- Cu(0001) surface (R3̄m), 12.4 Å thick: OFR2 (remark: doubtful: it includes the strain energy of another functional's geometry) γ_surf 1.6 J m⁻² [measured: Cu (fcc, Fm-3m): mean surface energy = 1.7 J/m²]
- Be₂H₃BO₅ (P1), two-dimensional (2D) nanosheet, 3-layer-thick film: DFT-LDA (remark: doubtful) work function Φ 2.8 eV
- Au₃In₂Sn, (010)-cut slab, ≈8-Å-thick layer with the outermost In substituted by Bi, indices in the ordered crystal's lattice basis: HSE06 hybrid DFT calculated E_g 0.0 eV
- Sr₂Mg₆Sn₃(101̄0) surface (P6̄2m), 7.5 Å thick: r2SCAN+rVV10 work function Φ 3.5 eV